When a single W adatom on Cu(111) with In in a quarter of its top layer is calculated with RPBE (remark: the same calculation in r2SCAN+rVV10 missed its lab check on metal adatoms; the adatom is metastable, as it's lower once it enters or rearranges the surface; functionals disagree on its spin; the added element's arrangement is assumed), the adsorption energy from the free atom (negative if bound) is -3.253 eV.
We ran r2SCAN+rVV10 on a single W adatom on Ta(110) with Si in a quarter of its top layer (remark: this method missed its lab check on metal adatoms; the adatom is metastable, as it's lower once it enters or rearranges the surface; the added element's arrangement is assumed) and found that its adsorption energy from the free atom (negative if bound) is -6.824 eV.
When a single Mo adatom on 1 ML pseudomorphic Ag/Ru(0001) is calculated with r2SCAN+rVV10 (remark: this method missed its lab check on metal adatoms; the added element's arrangement is assumed), the adsorption energy from the free atom (negative if bound) is -2.063 eV.
We ran RPBE on a single Rh adatom on Rh(111) under 1.5% of biaxial compression (remark: the same calculation in r2SCAN+rVV10 missed its lab check on metal adatoms) and found that its adsorption energy from the free atom (negative if bound) is -3.655 eV.
We ran RPBE on a vanadium adatom on cobalt (0001) (remark: the same calculation in r2SCAN+rVV10 missed its lab check on metal adatoms; functionals disagree on its spin) and found that its adsorption energy from the free atom (negative if bound) is -3.916 eV.
We ran r2SCAN+rVV10 on a single Ru adatom on Mo(110) with Mg in a quarter of its top layer (remark: this method missed its lab check on metal adatoms; the added element's arrangement is assumed) and found that its adsorption energy from the free atom (negative if bound) is -6.272 eV.
When an isolated Bi adatom on clean Ta-terminated θ-TaN(0001) is calculated with RPBE (remark: the same calculation in r2SCAN+rVV10 missed its lab check on metal adatoms), the adsorption energy from the free atom (negative if bound) is -4.058 eV.
We ran rev-vdW-DF2 on a single Cu adatom on bare Ti-terminated TiN(111) (remark: the same calculation in r2SCAN+rVV10 missed its lab check on metal adatoms; the program warned about an electronic state) and found that its adsorption energy from the free atom (negative if bound) is -3.582 eV.